Calculated properties

formula  symmetry  system  theory  remark  conduction-band effective mass [mₑ]
ordered Hg₀.₅Zn₀.₅S  P3m1, #156  -  DFT (LDA)  -  0.06
MgZnCl4  C2/m  +0.8% biaxial strain in the (100) plane  r²SCAN+D4  -  0.50
YSc2In2N5  R3m  +0.75% uniaxial strain along [11-20]  DFT-PBE  doubtful  0.56
ordered Ba₀.₅Sr₀.₅MnO₃  P6̄m2, #187  [11̄00] axis strained uniaxially by -2.4%  DFT-PBE  not the ground state; doubtful: the gap is so narrow that the bands may be inverted  0.83
KNbO3  Pm-3m  -2.4% uniaxial strain along [111]  DFT-PBE  doubtful: the result may have an error that comes from the set-up or the analysis  0.39
HfY₂GeO₇  Cm, #8  pressure: 5 GPa  DFT-PBE  -  0.59
Al₂GeSiO₇  Cm, #8  -  DFT (r2SCAN)  -  0.45
ordered AlP₀.₅As₀.₂₅Sb₀.₂₅  Cm, #8  [010] axis strained uniaxially by +1.5%  DFT-PBE  -  0.35